Within HSE06 hybrid DFT, Hg substituting for Si (Hg_Si) in low quartz (SiO2) (charge +1, spin 3/2, about C1 symmetry, nucleus: Hg with 2 O at 1.93 to 1.98 Å, part of the defect, 2.49 Å from the atom with the most spin) (remark: a lower, rearranged state exists; the ground state is unsure; the isotropic part lacks core polarization) is found to have a Fermi contact hyperfine coupling of ¹⁹⁹Hg of -267 MHz and an anisotropic ¹⁹⁹Hg hyperfine constant b (A∥ = a + 2b) of -19.0 MHz.

Hg substituting for Si (Hg_Si) in 4H-SiC (4H polytype, charge +1, spin 3/2, on the hexagonal site of Si, about C3v symmetry, nucleus: Hg with 4 C at 2.18 to 2.19 Å, part of the defect, 2.18 Å from the atom with the most spin) was studied in PBEsol on HSE06 geometries (remark: the isotropic part lacks core polarization), where its Fermi contact hyperfine coupling of ¹⁹⁹Hg equals -374 MHz and its anisotropic ¹⁹⁹Hg hyperfine constant b (A∥ = a + 2b) equals -2.50 MHz.